First-principles data

According to revTPSS, the (010) surface of InGa3As4 [Cm] (4.1 Å film) has an IP of 5.50 eV.